HSE06-D3(BJ)//r2SCAN+rVV10 with a CCSD(T) cluster correction run on α-cristobalite SiO2(101) with 4.9 single silanols per nm², etch step (*CH2)(*O)2SiF + HF(g) + NH3(g) → (*CH2)(*O)SiF2 + *OH + NH3(g) (HF breaking the Si-O back bond, with NH3 as the proton's relay; CH2 in place of one of the site's O neighbours), 1.63 nm² cell (remark: r2SCAN+rVV10 missed its lab check on barriers) finished: transition-state energy relative to the separated reactants = -0.24 eV, reverse activation barrier measured from an intermediate state = 0.18 eV
HSE06-D3(BJ)//r2SCAN+rVV10 run on a-Si3N4 with an areal density of 4.3 per nm² for NH2 and 4.3 per nm² for NH, reaction [C4H10N]H* + HfCp(NMe2)3 → [C4H10N]Hf(C5H5)(NMe2)2* + HNMe2 (HfCp(NMe2)3 = (cyclopentadienyl)tris(dimethylamido)hafnium) at a full inhibitor layer of butylamine (bound by BuNH2 → C4H11N*; 1.7 per nm²), lateral cell area: 1.16 nm² (remark: not checked against measurements; an unconfirmed saddle; its edge-sharing tetrahedra may be unusually reactive; one patch of a glass that a learned potential made; other bonds change too; the slab has a lower form) finished: transition-state energy relative to the separated reactants = -0.01 eV, activation energy from the adsorbed state = 1.08 eV
r2SCAN+rVV10 run on W(110) (clean surface), reaction Hf(OiPr)4 → Hf(OiPr)3* + OiPr* (Hf(OiPr)4 = tetraisopropoxohafnium) at a full inhibitor layer of bis(dimethylamino)dimethylsilane (bound by SiMe2(NMe2)2 → SiC4H12N* + C2H6N*; 1.3 per nm²), less one molecule per cell,, lateral cell area: 1.48 nm² (remark: not checked against measurements) finished: transition-state energy relative to the separated reactants = -2.59 eV, activation energy from the adsorbed state = 0.36 eV, transition-state destabilization by the inhibitor (positive if raised), inhibited minus uninhibited surface at their respective best sites = 0.89 eV, E(adsorbed products) − E(separated reactants) = -2.77 eV
rev-vdW-DF2//r2SCAN+rVV10 run on bare Cu(111), reaction [C5HF6O2]* + Ru(EtCp)2 → EtCp* + [C5HF6O2]Ru(EtCp)* (Ru(EtCp)2 = bis(ethylcyclopentadienyl)ruthenium) at a full inhibitor layer of hexafluoroacetylacetone (enol) (bound by Hhfac → C5HO2F6* + ½ H2; 2.7 per nm²), 1.48 nm² cell (remark: not checked against measurements; from a constrained structure, not a true saddle) finished: transition-state energy relative to the separated reactants = 3.49 eV, activation energy from the adsorbed state = 3.93 eV
optB88-vdW//r2SCAN+rVV10 run on Ru(0001) (clean surface), reaction Ru(tmm)(CO)3 → Ru(tmm)(CO)2* + CO* (Ru(tmm)(CO)3 = tricarbonyl(trimethylenemethane)ruthenium) at a full inhibitor layer of trichloro(propyl)silane (bound by Si(nPr)Cl3 → SiC3H7Cl* + 2 Cl*; 1.3 per nm²), less one molecule per cell,, lateral cell area: 1.57 nm² (remark: not checked against measurements; the inhibitors move aside, over an unknown barrier) finished: transition-state energy relative to the separated reactants = -3.20 eV, transition-state destabilization by the inhibitor (positive if raised), inhibited minus uninhibited surface at their respective best sites = -0.05 eV, E(adsorbed products) − E(separated reactants) = -3.38 eV
HSE06-D3(BJ)//r2SCAN+rVV10 run on amorphous Al2O3 with 7.2 OH per nm², reaction [C2H5S2]* + MoO2Cl2 → Cl* + [C2H5S2]MoO2Cl at a full inhibitor layer of 1,2-ethanedithiol (bound by ethanedithiol + OH* → C2H5S2* + H2O; 2.7 per nm²), less one molecule per cell,, 1.11 nm² cell (remark: not checked against measurements; one patch of a glass that a learned potential made; the slab has a lower form) finished: transition-state energy relative to the separated reactants = -0.94 eV, activation energy from the adsorbed state = 0.68 eV, E(adsorbed products) − E(separated reactants) = -1.58 eV, ΔE, separated reactants → separated products = -0.25 eV
HSE06-D3(BJ)//r2SCAN+rVV10 run on amorphous HfO2 surface with an OH density of 6.7 nm⁻², reaction [C2H3O2]* + Hf(OtBu)4 → OtBu* + [C2H3O2]Hf(OtBu)3* (Hf(OtBu)4 = tetrakis(tert-butoxo)hafnium) at a full inhibitor layer of acetic acid (bound by AcOH + OH* → C2H3O2* + H2O; 6.7 per nm²), lateral cell area: 1.19 nm² (remark: not checked against measurements; from a constrained structure, not a true saddle; one patch of a glass that a learned potential made; other bonds change too) finished: transition-state energy relative to the separated reactants = 1.04 eV